{"formula": "Dy3CuO", "sg": "Cmcm", "xc": "isotropic Eliashberg theory in r²SCAN", "superconducting transition temperature from isotropic Eliashberg theory [K]": 0.3}
{"formula": "Cu11O2(AsO4)6", "sg": "P-1", "xc": "r²SCAN+U", "Λ50 (r2SCAN+U phonon BTE, 300 K) [nm]": 40.4, "four-phonon contribution to the total scattering rate of heat-carrying phonons at room temperature (BTE, r2SCAN+U) [%]": 14.5}
{"formula": "Rb2PtO2", "sg": "Immm", "xc": "DFT (r2SCAN)", "mean atomic volume [Å3/atom]": 18.2}
{"formula": "La4GeTe3", "sg": "Cmmm", "xc": "r²SCAN+rVV10, for the best-conducting or the mean polarisation", "first plasmon energy Ep (best-conducting or mean polarisation) [eV]": 1.16}
{"formula": "AuGaSe2", "sg": "I-42d", "case": "(1 0 1) surface", "xc": "r²SCAN+rVV10", "surface energy σ [J m-2]": 0.28}
{"formula": "CuBe2GaS4", "sg": "I-42m", "xc": "perturbation theory (r²SCAN)", "optical dielectric constant (AMSET input)": 6.0}
{"formula": "Mg3CdS4", "sg": "Pm-3m", "xc": "r²SCAN+rVV10", "mean atomic volume [Å3/atom]": 18.2}
{"formula": "Ba3GaN3", "sg": "P6_3/m", "xc": "Boltzmann equation in r²SCAN", "Wigner coherence term as a fraction of the total lattice thermal conductivity at room temperature (r2SCAN, Boltzmann transport) [%]": 9.58, "ratio of κL in the most conductive direction to that in the least conductive at room temperature (Boltzmann transport, r²SCAN)": 1.79, "lattice thermal conductivity along the least conductive direction at room temperature (BTE, r2SCAN) [W/m·K]": 1.86, "mean phonon Γ/ω at room temperature (r2SCAN BTE) [%]": 3.20, "κl,avg (300 K, phonon BTE, r2SCAN) [W/m·K]": 2.35}